DFT results

At the r2SCAN+rVV10 level, KTlBeI4 (P21/m) shows a Be-site Vzz of -0.033 ×10²¹ V/m², an asymmetry parameter η of the Be EFG tensor of 0.71, a magnitude of CQ(Be) of 0.042 MHz and a highest ν_NQR(Be) of 0.023 MHz.
At the r2SCAN meta-GGA level, Li2PbCdO4 (I-42m) shows a Li-site Vzz of 0.24 ×10²¹ V/m², an asymmetry parameter η of the Li EFG tensor of 0.00, a magnitude of CQ(Li) of 0.230 MHz, a highest ν_NQR(Li) of 0.115 MHz, a Pb-site Vzz of 13.4 ×10²¹ V/m² and an asymmetry parameter η of the Pb EFG tensor of 0.00.
According to r2SCAN meta-GGA, Ti2Ta3B6 (#65) has a Ti-site Vzz of 1.21 ×10²¹ V/m², an asymmetry parameter η of the Ti EFG tensor of 0.47, a magnitude of CQ(Ti) of 7.22 MHz and a highest ν_NQR(Ti) of 1.51 MHz.
At the r2SCAN meta-GGA level, BaMg4Al (#51) shows a Ba-site Vzz of 5.29 ×10²¹ V/m², an asymmetry parameter η of the Ba EFG tensor of 0.22, a magnitude of CQ(Ba) of 30.2 MHz, a highest ν_NQR(Ba) of 15.2 MHz, an Al-site Vzz of -1.04 ×10²¹ V/m² and an asymmetry parameter η of the Al EFG tensor of 0.25.
According to r2SCAN+U, Ba3VO5 (#140) has a V-site Vzz of 6.51 ×10²¹ V/m², an asymmetry parameter η of the V EFG tensor of 0.00, a magnitude of CQ(V) of 8.19 MHz and a highest ν_NQR(V) of 1.75 MHz.
At the r2SCAN+rVV10 level, K2PbThS4 (#10) shows a Pb-site Vzz of 6.43 ×10²¹ V/m², an asymmetry parameter η of the Pb EFG tensor of 0.17, a Th-site Vzz of 19.5 ×10²¹ V/m², an asymmetry parameter η of the Th EFG tensor of 0.68, a magnitude of CQ(Th) of 1464 MHz and a highest ν_NQR(Th) of 408 MHz.
At the r2SCAN+rVV10 level, SrYb2SbBr3 (P4/mmm) shows a Sr-site Vzz of -8.04 ×10²¹ V/m², an asymmetry parameter η of the Sr EFG tensor of 0.00, a magnitude of CQ(Sr) of 59.3 MHz, a highest ν_NQR(Sr) of 9.88 MHz, a Sb-site Vzz of -3.89 ×10²¹ V/m² and an asymmetry parameter η of the Sb EFG tensor of 0.00.
According to r2SCAN meta-GGA, Sc2SnC MAX phase has a C-site Vzz of 0.50 ×10²¹ V/m² and an asymmetry parameter η of the C EFG tensor of 0.00.